Simulation summary

- B33 ZrAl: DFT (r2SCAN) volume 19.6 Å3/atom
- Ni7Ga7C (P-1), no spin: DFT (r2SCAN) calculated density 8.50 g cm⁻³, cohesive energy 4.16 eV atom⁻¹, density of states at the Fermi energy 0.339 per eV per atom
- Ca2NiPt (Pm-3m): DFT (r2SCAN) formation enthalpy -0.41 eV atom⁻¹
- CsCaPO4 (cesium calcium phosphate) (P6_3): r²SCAN+U, scaled to measurement r²SCAN+U emission energy Eem of Mn²⁺ 2.53 eV
- Sr2Pd2Al (Fdd2), (101) surface: DFT (r2SCAN) surface energy 0.84 J m-2
- CsBaAs (P4/nmm): r²SCAN+rVV10 formation enthalpy -0.97 eV atom⁻¹
- alpha-tantalum(100) slab: DFT (r2SCAN) surface energy 2.67 J m-2; vs experimental value: Ta (bcc, Im-3m): mean surface energy = 2.9 J/m² (best value, extrapolated to 0 K)
- KCuSc2Te4 (Cmcm): r²SCAN+rVV10 formation enthalpy -1.18 eV atom⁻¹
- C: diamond with 1 Si added and 2 C removed, structure 92341e: PBEsol energy difference ΔE with respect to the starting configuration -5.17 eV
- ErZrRu2 (P4/mmm): DFT (PBEsol) (remark: 4f moments left out) net spin moment 0.00 μB/atom
- PbCdBr3 (R-3): r²SCAN+rVV10 calculated density 5.69 g cm⁻³, energy relative to competing phases 143 meV per atom, cohesive energy 2.56 eV atom⁻¹
- WSe2 (dopant: Ta, doping density: 10^19.7/cm³, growth: 1100 °C at anion share 0.3): HSE06 defect energies with mass action (remark: an upper limit) log10 of the number of compensating elementary charges per cm³ 12